## rhombohedral CoGaV3Se8 (space group R3m, no. 160)
r2SCAN and PBEsol+U results
highest polar longitudinal frequency: 338 cm-1